Compound, Space group, System, Method, Result
nickel monoaluminide (NiAl), "Pm-3m, no. 221", "interstitial-substitutional H-O pair, with O replacing Ni and displaced from the ideal lattice site,, CsCl-structured host, 108-site supercell, separation 2.09 Å, disjoint first-neighbour shells, local environment of H: 1 Ni and of O: 4 Al, 1 Ni", r2SCAN, change in total relaxation volume on association of the two defects -0.7 Å³; largest shift in position of any host atom 0.32 Å; q_Bader(H) -0.66 e; minimum H-Ni distance 1.52 Å; q_Bader(O) -1.70 e; minimum O-Al distance 1.95 Å
Ru, P63/mmc, "F-F pair (F off-centre on a vacant Ru site), 96-site supercell, 2.60 Å apart, on lattice sites 4.27 Å apart, sharing 3 host neighbours, each F beside 3 Ru", r2SCAN, change in total relaxation volume on association of the two defects 1.0 Å³; largest shift in position of any host atom 0.14 Å; q_Bader(F) -0.68 e; minimum F-Ru distance 2.14 Å; displacement of F from the ideal lattice site 0.84 Å
ruthenium aluminide (RuAl), "Pm-3m, no. 221", "interstitial-interstitial H–O complex, CsCl-structured host, 108-site supercell, separation 3.76 Å, disjoint first-neighbour shells, local environment of H: 2 Ru, 2 Al and of O: 2 Al, 2 Ru", r2SCAN, change in total relaxation volume on association of the two defects 0.0 Å³; largest shift in position of any host atom 0.32 Å; q_Bader(H) -0.53 e; minimum H-Ru distance 1.65 Å; q_Bader(O) -1.42 e; minimum O-Al distance 1.81 Å
copper (Cu), "Fm-3m, no. 225", "Co–Co solute pair (both atoms on Cu lattice sites), 108-site supercell, 2.52 Å apart on lattice sites 2.53 Å apart, 4 shared host neighbours, parallel moments", r2SCAN, change in total relaxation volume on association of the two defects -0.6 Å³; largest shift in position of any host atom 0.01 Å; q_Bader(Co) 0.17 e; minimum Co-Cu distance 2.53 Å; displacement of Co from the ideal lattice site 0.00 Å